Calculated properties

Formula, Symmetry, Method, Remark, Mixing enthalpy with respect to Cmmm Fe2NiB2 and Cmmm Fe2CoB2 [meV atom⁻¹]
Fe4CoNiB4, "C2/m, monoclinic", r2SCAN, doubtful: the cell and its end members may not have kept one structure, -7.575